TM gives Li2ScMnSe4 (P2/m, no. 10) a density of states within about 0.4 eV of the Fermi level of 0.223 states/eV per atom, a spin polarisation near the Fermi level of 95.17 % and a largest spin moment on one atom of 3.864 μB.
DFT-r2SCAN predicts that a La atom occupying a Ba lattice site (La_Ba) (12-fold site) in Ba4As (R-3m, no. 166) (1 in every 28 substituted) has a density of states within about 0.4 eV of the Fermi level of 1.165 states/eV per atom.
DFT-r2SCAN predicts that a neutral Hf monovacancy (V_Hf) in HfRh4Zn2Ga (P4/mmm, no. 123) (32-site supercell) has a density of states within about 0.4 eV of the Fermi level of 0.369 states/eV per atom.
HISS predicts that a neutral Ti interstitial (Ti_i) in Ti3AgS6 (P-31c, no. 163) (40-site supercell) has a density of states within about 0.4 eV of the Fermi level of 0.386 states/eV per atom.
DFT-HSE06 predicts that an In atom occupying a Mg lattice site (In_Mg) in Mg3Rh3Ge (R-3m, no. 166) (1 in every 12 substituted) has a density of states within about 0.4 eV of the Fermi level of 0.153 states/eV per atom.
r2SCAN+SOC predicts that a Pd atom occupying a Pt lattice site (Pd_Pt) (next to 12 Pt) in MgPt7 (Fm-3m, no. 225) (1 in every 28 substituted) has a density of states within about 0.4 eV of the Fermi level of 0.947 states/eV per atom.
GAM gives a Zn atom occupying a Ga lattice site (Zn_Ga) (site 1 of 4) in Mg2Ga9Al (P4/mmm, no. 123) (1 in every 18 substituted) a density of states within about 0.4 eV of the Fermi level of 0.374 states/eV per atom.
DFT-HSE06 gives a Ti atom occupying a vanadium lattice site (Ti_V) (site 2 of 2) in V2WMoSi8 (P2/m, no. 10) (1 in every 4 substituted) a density of states within about 0.4 eV of the Fermi level of 0.257 states/eV per atom.
r2SCAN+rVV10 gives a neutral B monovacancy (V_B) in Nb2FeB2 (P4/mbm, no. 127) (30-site supercell) a density of states within about 0.4 eV of the Fermi level of 0.424 states/eV per atom, a spin polarisation near the Fermi level of 8.73 %, a net spin moment of the cell of 11.32 μB and a largest spin moment on one atom of 2.336 μB.
vdW-DF-C09 predicts that TaAs (Cmcm, no. 63) has a density of states within about 0.4 eV of the Fermi level of 0.480 states/eV per atom.
r2SCAN+D3(BJ) predicts that HfZrI4Cl2 (C2, no. 5) (remark: doubtful) has a density of states within about 0.4 eV of the Fermi level of 0.431 states/eV per atom.
DFT (LDA) gives a neutral Ge monovacancy (V_Ge) (site 1 of 5) in SnGe9 (I-4m2, no. 119) (30-site supercell) a density of states within about 0.4 eV of the Fermi level of 0.210 states/eV per atom.
DFT-HSE06 predicts that Ba2Sr3Ga5Sn (P-6m2, no. 187) has a density of states within about 0.4 eV of the Fermi level of 0.263 states/eV per atom.
HSE06+D3(BJ) gives a Cl atom occupying a Se lattice site (Cl_Se) (site 3 of 4) in Ti2WMoSe8 (Imm2, no. 44) (1 in every 16 substituted) a density of states within about 0.4 eV of the Fermi level of 0.249 states/eV per atom.
DFT-HSE06 predicts that Hf substituting for Ta in Ta2RhAl3 (P63/mmc) (1 in 12) has a density of states within about 0.4 eV of the Fermi level of 0.460 states/eV per atom.
DFT (LDA) predicts that InGa3As3Sb (R3m, no. 160) has a density of states within about 0.4 eV of the Fermi level of 0.098 states/eV per atom.
DFT-r2SCAN gives Ba2LaPd4Sn3 (P-4m2, no. 115) a density of states within about 0.4 eV of the Fermi level of 0.584 states/eV per atom.
v2-sregTM gives Au (Fm-3m, no. 225) a density of states within about 0.4 eV of the Fermi level of 0.285 states/eV per atom.
DFT-HSE06 predicts that Cl substituting for Te in Ti3Te (P1) (1 in 8) has a density of states within about 0.4 eV of the Fermi level of 0.515 states/eV per atom.
mBEEF predicts that Mn substituting for V in V2MoB6 (P6/mmm) (1 in 6) has a density of states within about 0.4 eV of the Fermi level of 0.375 states/eV per atom, a spin polarisation near the Fermi level of 2.46 %, a net spin moment of the cell of 2.826 μB and a largest spin moment on one atom of 3.085 μB.
DFT (LDA) predicts that a neutral Hf monovacancy (V_Hf) (site 3 of 3) in MgHf3Pd4 (P4/mmm, no. 123) (32-site supercell) has a density of states within about 0.4 eV of the Fermi level of 0.735 states/eV per atom.
DFT-HSE06 gives a neutral P vacancy (next to 3 Hf and 6 Rh) in HfRhP (P31m) (27-atom cell) a density of states within about 0.4 eV of the Fermi level of 0.300 states/eV per atom.
DFT-r2SCAN gives SrIr4In6 (I-42m, no. 121) a density of states within about 0.4 eV of the Fermi level of 0.619 states/eV per atom.
DFT-PBEsol gives D019 Fe3Ga a density of states within about 0.4 eV of the Fermi level of 0.832 states/eV per atom, a spin polarisation near the Fermi level of -0.68 % and a largest spin moment on one atom of 2.163 μB. In the lab, Fe3Ga (Fm-3m) shows an ordered moment of 1.5 μB (for Fe, 298 K, site A).